According to rev-vdW-DF2, CHCHCHCCH adsorbed on Si-terminated TaSi2(10-12) has a smallest bond length between C of the adsorbate and Si of the surface of 1.86 Å, a smallest bond length between C of the adsorbate and Ta of the surface of 2.27 Å, a r_max(C–H), adsorbate-internal bonds of 1.11 Å and a max. C-C bond length (adsorbate) of 1.46 Å. At the rev-vdW-DF2 level, SiCl2CH2CHCH2(ads) on CoSi2(110) with Co/Si termination shows a smallest bond length between C of the adsorbate and Si of the surface of 1.91 Å, a smallest bond length between Si of the adsorbate and Co of the surface of 2.23 Å, a C-C bond length of the adsorbed species of 1.53 Å, a C–Si bond length in the adsorbate of 1.90 Å and a r_max(Si–Cl), adsorbate-internal bonds of 2.21 Å. At the rev-vdW-DF2 level, Cp adsorbed on Co/Si-terminated CoSi(100) shows a smallest bond length between C of the adsorbate and Si of the surface of 2.01 Å, a smallest bond length between C of the adsorbate and Co of the surface of 2.13 Å and a max. C-C bond length (adsorbate) of 1.50 Å. At the rev-vdW-DF2 level, c-C5H6/NiSi(111) (Ni/Si-terminated) shows a smallest bond length between C of the adsorbate and Si of the surface of 1.90 Å, a smallest bond length between C of the adsorbate and Ni of the surface of 2.12 Å and a max. C-C bond length (adsorbate) of 1.55 Å. At the rev-vdW-DF2 level, CH2C* on Si-terminated NbSi2(10-12) shows a smallest bond length between C of the adsorbate and Si of the surface of 1.81 Å, a smallest bond length between C of the adsorbate and Nb of the surface of 2.23 Å, a C-C bond length of the adsorbed species of 1.41 Å and a C–H bond length in the adsorbate of 1.10 Å. At the rev-vdW-DF2 level, CHCCHCHCHC on CsCl-type RuSi(110) terminated by both Ru and Si shows a smallest bond length between C of the adsorbate and Si of the surface of 1.82 Å, a smallest bond length between C of the adsorbate and Ru of the surface of 2.06 Å and a max. C-C bond length (adsorbate) of 1.44 Å. At the rev-vdW-DF2 level, CH2NH2 adsorbed on Si-terminated C54-TiSi2(111) shows a smallest bond length between C of the adsorbate and Si of the surface of 1.92 Å, a smallest bond length between N of the adsorbate and Ti of the surface of 2.32 Å, a C–H bond length in the adsorbate of 1.10 Å, a C–N bond length in the adsorbate of 1.49 Å and a r_max(N–H), adsorbate-internal bonds of 1.03 Å. According to rev-vdW-DF2, C2H2(ads) on Si-terminated t-MoSi2(112) with preadsorbed Si (7.3 nm⁻²) (supercell area of 1.24 nm²) (remark: the surface itself rearranges; the layer rearranges into a lower form than its reference; the search may have missed a lower arrangement of the layer) has a smallest bond length between C of the adsorbate and Si of the surface of 1.87 Å, a C–H bond length in the adsorbate of 1.10 Å and a C-C bond length of the adsorbed species of 1.35 Å.